Simulation summary

| crystal | symmetry | functional | result |
|---|---|---|---|
| triclinic Pt$_{4}$AsP$_{6}$N | P1 | DFT (r2SCAN) | ω$_{max}$(Γ) of the simulation cell 690.6 cm-1; mixing energy relative to Pt$_{2}$P$_{3}$N and Pt$_{2}$AsP$_{3}$ in the P21 structure 40.96 meV per atom |
| cubic magnesium cadmium selenide MgCd$_{3}$Se$_{4}$ | P$\bar{4}$3m | DFT-PBEsol | ω$_{max}$(Γ) of the simulation cell 289.7 cm-1 |
| cubic FrCsKLaI$_{6}$ | F$\bar{4}$3m | hybrid DFT (HSE06) | ω$_{max}$(Γ) of the simulation cell 140.3 cm-1 |
| monoclinic indium gallium selenide InGaSe$_{3}$ | Cc | DFT (r2SCAN) | ω$_{max}$(Γ) of the simulation cell 277.9 cm-1 |